First-principles data

According to WC, Co4 Ga2 Nb1 Ta1 (P4/mmm) (remark: doubtful: it includes the strain energy of another functional's geometry) has an energy relative to the composition-weighted average of TaCo$_2$Ga and NbCo$_2$Ga in their Fm-3m forms of -0.506 meV per atom.